DFT results

Cs5Ga3Se7 (C2/m) by r²SCAN+rVV10 -> number of 5p electrons per cesium atom in filled states 6.0, Cs 5p-band center vs. VBM (occupied states) -8.08 eV, number of 4s electrons per gallium atom in filled states 1.0, Ga 4s-band center vs. VBM (occupied states) -6.66 eV, number of 4p electrons per gallium atom in filled states 1.8, number of 4p electrons per selenium atom in filled states 4.8
CsBC₂F₈ (P2₁/m, #11) by r²SCAN -> number of 2p electrons per fluorine atom in filled states 5.4, F 2p-band center vs. VBM (occupied states) -4.28 eV
AgCuTiTe₃ (C2/m, #12) by r²SCAN+rVV10 -> number of 5s electrons per tellurium atom in filled states 1.8, Te 5s-band center vs. VBM (occupied states) -11.59 eV, number of 5p electrons per tellurium atom in filled states 4.5, Te 5p-band center vs. VBM (occupied states) -3.11 eV
wurtzite-derived orthorhombic zinc tin nitride (Pna2₁, #33) by r²SCAN -> number of 3d electrons per zinc atom in filled states 10, Zn 3d-band center vs. VBM (occupied states) -5.33 eV, number of 5s electrons per tin atom in filled states 1.0, Sn 5s-band center vs. VBM (occupied states) -8.60 eV, number of 5p electrons per tin atom in filled states 1.2, Sn 5p-band center vs. VBM (occupied states) -3.83 eV